rhombohedral Li₄MnCo₃O₈ in #166 | DFT (PBE) (remark: doubtful) | density of states within about 0.4 eV of the Fermi energy: 0.266 states/eV per atom